When a vacancy of Si in beta-Si3N4 (P63/m) (net spin 1 μB at charge -1 and 0 μB at charge -2) is calculated with r2SCAN (remark: from an extrapolated curve; such values missed their lab check), the E_rel (q = -1, from the q = -2 geometry) is 0.48 eV and the HR factor, q = -1, starting at the q = -2 geometry is 7.2.